formula	space group	case	theory	remark	surface formation energy [J/m^2]	experiment
GaP	-	(110) surface, 7.8 Å thin film	PBEsol	-	0.86	surface energy 1.9 J/m² (zinc-blende, (110) face)
Hf₃TiNb₂N₆	C2/m	(100) surface, 6.7 Å thin film	PBE	-	1.37	-
GeSiO₄	C222₁	(110) surface, 15.0 Å thin film	PBEsol	-	0.96	-
GeTe	P6₃/mmc	(10-10) surface, 7.4 Å thin film	PW91	doubtful: it includes the strain energy of another functional's geometry	0.16	-
WIrO₄	Cmmm	(010) surface, 10.1 Å thin film	PET-MAD-S 1.6 (machine-learned potential)	-	1.06	-
CoNi₂Si₆	P-3m1	(10-10) surface, 9.9 Å thin film	r²SCAN	doubtful: it includes the strain energy of another functional's geometry	1.78	-
orthorhombic ZnGeN₂	-	(100) surface, 13.8 Å thin film	PET-OMAD-S (machine-learned potential)	-	1.69	-
Fe₂PtPd	P4/mmm	(110) surface, 7.7 Å thin film	EAM (force field)	-	2.18	-
Na₂Au	I4/mcm	(101) surface, 8.7 Å thin film	r2SCAN+SOC	doubtful: it includes the strain energy of another functional's geometry	0.40	-
TiO₂	P6₂22	(10-11) surface, 7.8 Å thin film	PBE	doubtful: it includes the strain energy of another functional's geometry	0.32	TiO2 (rutile, P42/mnm): mean surface energy 2.2 J/m² (surface enthalpy)
TaInS₂	P-6m2	(11-20) surface, 6.7 Å thin film	PET-MAD-S 1.6 (machine-learned potential)	-	1.07	-
GaVC2	P63mc	(11-20) surface, 6.6 Å film	PBEsol	-	1.89	-
monoclinic HfO2	P21/c	(001) surface, 10.5 Å film	r²SCAN	-	1.71	-
NiFe	R-3m	(10-10) surface, 5.7 Å thin film	PBE	doubtful: it includes the strain energy of another functional's geometry	2.22	-
GaAlN2	P3m1	(11-20) surface, 9.4 Å film	PBEsol	-	2.13	-
Zr₂CN	R-3m	(10-10) surface, 5.7 Å thin film	PBE	doubtful: it includes the strain energy of another functional's geometry	3.30	-
HfSiC₂	R3m	(11-20) surface, 9.9 Å thin film	PBE	-	1.35	-
TiMoNH	R3m	(11-20) surface, 5.9 Å thin film	LDA	doubtful: it includes the strain energy of another functional's geometry	2.85	-
ZrGeSi	F222	(110) surface, 6.6 Å thin film	PBEsol	-	2.04	-
TaNbP₂	Imm2	(100) surface, 5.0 Å thin film	PET-OMat-S (machine-learned potential)	-	2.56	-
L12 MnNi₃	Pm-3m	(111) surface, 8.2 Å thin film	PBEsol	doubtful: it includes the strain energy of another functional's geometry	2.76	-
InP	-	(110) surface, 12.5 Å thin film	PW91	doubtful: it includes the strain energy of another functional's geometry	0.59	surface energy 0.86 J/m² ((110) face, fracture surface energy)
Na₃Cl₂Br	I4/mmm	(110) surface, 8.6 Å thin film	LDA	doubtful: it includes the strain energy of another functional's geometry	0.26	-
CuGaOS	P3m1	(11-20) surface, 3.5 Å thin film	PBEsol+D3(BJ)	doubtful: it includes the strain energy of another functional's geometry	0.63	-
PtBiTe	P213	(001) surface, 6.8 Å film	PBE	-	0.40	-
Hf₂CN	R-3m	(11-20) surface, 9.7 Å thin film	PBEsol	-	3.57	-
Hf2S	P63/mmc	(10-10) surface, 5.8 Å film	PET-OMAD-S (machine-learned potential)	-	1.99	-
Ni	Fm-3m	(110) surface, 8.7 Å film	PBEsol	doubtful: it includes the strain energy of another functional's geometry	3.14	Ni (Fm-3m): mean surface energy 2.28 J/m² (crystal-vapor)
HfTi2NbN4	C2/m	(010) surface, 4.6 Å film	PBEsol	-	2.97	-
Mn₂ZnAl	P4/mmm	(110) surface, 7.7 Å thin film	PBEsol	-	2.08	-
Li₃Cl₂I	I4/mmm	(110) surface, 8.2 Å thin film	PBEsol	-	0.05	-
RuNiGe₂	P4/mmm	(110) surface, 6.4 Å thin film	revPBE	doubtful: it includes the strain energy of another functional's geometry	0.49	-